First-principles data

GaN(0001), with OH on three in four of the top Ga atoms and H2O on the rest, O atom (in ClMoO2; bonded to Mo; accepting an H bond from O; one of 2 alike) of the adsorbed product of the step O-H* + MoO2Cl2 → O-MoO2Cl* + HCl, coverage 0.95 per nm² | PBEsol ΔSCF on r²SCAN+rVV10 geometries (remark: its lab check passed, but had no case like this; the slab has an unscreened polarization field; the surface is metastable, as it has a lower form; the slab's own field lowers the top's lines by roughly 0.2 eV against the substrate's; the product may have lower forms) | E$_B$(O 1s) (adsorbate-free surface E$_{vac}$ = 0, calibrated to one experimental line) 535.04 eV
isolated slab with 6 metal-atom layers built from bulk P21/c Hf$_{0.5}$Zr$_{0.5}$O$_2$ in the ($\bar{1}$11) orientation, Hf and Zr in alternate planes, bare, doped with 1 Ti for Hf per 44 Å² cell, dopants in the second cation layer | LDA on r²SCAN+rVV10 geometries (remark: not checked against measurements) | dopant formation energy with rutile TiO$_2$ as source and monoclinic HfO$_2$ as sink 0.373 eV per Ti | Δ(E$_{vac}$,near − E$_{vac}$,far) on doping (faces near to and far from the dopants) 0.06 eV
zinc-blende aluminum phosphide, W at the Al position (WAl), within the relaxation time approximation at 300 K, 1 × 10^20 defects per cm^3, each with charge +1 and 2 unpaired electrons, no scattering by free carriers | r²SCAN + T-matrix and Boltzmann transport (remark: this method missed its lab check on dopants that give free carriers; the defect's scattering is probably a little low; leaves out scattering by the defect's spin or reorientation) | frequency up to which the spectral thermal conductivity integrates to 50% of κ$_{lat}$ 4.1 THz | phonon mean free path at 50% cumulative thermal conductivity 55 nm
elementary step Ta(CH$_3$O)$_3$(NH)* → Ta(CH$_3$O)$_3$N* + H* on the N-terminated (10$\bar{1}$1) surface of ε-phase TaN | harmonic transition-state theory on RPBE//rev-vdW-DF2 | log10(k$_1$/s⁻¹), forward step, T = 200 °C 6.8 | log10(k$_1$/s⁻¹), forward step, T = 300 °C 8.0 | log10(k$_1$/s⁻¹), forward step, T = 400 °C 8.8 | log10 of the reverse rate coefficient in s⁻¹ per surface site at 300 °C, for unit coverages of the reacting species -2.5
polar o-HfO$_2$ with 3.12% of the cations replaced by Ba and 1.56% of the O sites left vacant as compensation, ε = +1% (biaxial), (111) film, Hf$_{31}$BaO$_{63}$ SQS supercell, uniform P reversal, oxygen moving across the cation planes via a Pbcm structure | DFT (r2SCAN) (remark: the same calculation in r2SCAN+rVV10 missed its lab check; real films switch at far lower fields) | theoretical intrinsic coercivity from the steepest slope of the polarization-reversal path, forward 20.1 MV/cm | intrinsic switching field from the maximum slope of the energy path, backward 18.3 MV/cm
α-Al2O3 in R-3c, W on Al's site, neutral, 3 unpaired electrons | DFT (r2SCAN) | distance between W and its 3 nearest O neighbours 2.04 Å | W–O stretching force constant for the 3 nearest O neighbors 14.4 eV/Å² | interatomic distance r between W and its 4th–6th closest O atoms 2.09 Å | k$_{stretch}$(W–O) for the 4th–6th nearest O 10.8 eV/Å²
gas-phase reaction H2O + SiH(OSiH3)3 → H2 + Si(OH)(OSiH3)3, second reactant: a molecular model of a hydride; surface modeled: silica | CCSD(T)//ωB97X-D3(BJ) (remark: not checked against measurements) | ΔH‡(298 K) relative to separated reactants on the singlet surface 143.5 kJ mol⁻¹
SiMe3Cl adsorbed on α-cristobalite SiO2(101) with 2.4 OSiMe3 and 2.4 OH per nm², coverage 0.61 per nm², intact | RPA+rSE@PBEsol//r²SCAN+rVV10 (remark: not checked against measurements; one of several forms of this termination) | adsorption energy, defined as E(adsorbate/surface) − E(surface) − E(free adsorbate) -0.40 eV
pseudomorphic Fe film on the bare TiN(100) surface, 3-ML overlayer | r²SCAN+rVV10 | electron work function 4.02 eV | closest film–substrate contact to N, first film layer 1.92 Å | mean Bader charge per first-layer atom 0.05 e | unsigned Hirshfeld spin moment per atom in the outermost layer 3.26 μB | d-band center of the top layer relative to the Fermi level -1.48 eV
amorphous form of InGaZnO$_4$, O atom (of a hydroxyl; neighbours Zn at 1.96 Å (which has 4 O), Zn at 2.14 Å (5 O), Ga at 2.30 Å (6 O); H at 0.983 Å; 0.98 Å from the defect) at interstitial H (charge +1; as a hydroxyl; nearest metals Ga at 2.5 Å, Zn at 2.5 Å, Zn at 2.7 Å, Ga at 2.8 Å and Ga at 3.0 Å) | LAK with a full core hole on r²SCAN geometries (remark: such values missed their lab check; a learned potential made the glass; includes a lasting rearrangement of the glass) | defect-induced shift of the same atom's O K-edge onset 1.51 eV | centre-of-gravity shift of the O K-edge absorption spectrum with respect to the same atom in the defect-free cell 0.87 eV
baddeleyite-type hafnium oxide, As at the O position (AsO), oxygen site having 3 hafnium neighbours, mean distance 2.08 Å, excess of spin-up over spin-down worth 0 μB at charge +1 and 1 μB at charge 0 | DFT (r2SCAN) (remark: it has rearranged away from the named sites; a lower electronic state was found; one charge is never the lowest (negative U); such values missed their lab check) | lattice relaxation energy in charge state +1, starting from the relaxed structure of charge state 0 1.53 eV | Huang–Rhys factor S for relaxation in charge state +1 from the geometry of charge state 0 46 | effective phonon energy ħΩ in charge state +1, along the +1/0 configuration coordinate 29 meV | lattice relaxation energy in charge state 0, starting from the relaxed structure of charge state +1 1.69 eV | Huang–Rhys factor S for relaxation in charge state 0 from the geometry of charge state +1 71 | effective phonon energy ħΩ in charge state 0, along the +1/0 configuration coordinate 21 meV
gas-phase ion-pair formation e⁻ + SnMe(NMe2)3 → Sn(NMe2)3⁺ + CH3⁻ + e⁻ | ωB97M-V//ωB97X-D3(BJ) (remark: not checked against measurements) | E$_{th}$ (thermochemical, 0 K) 8.95 eV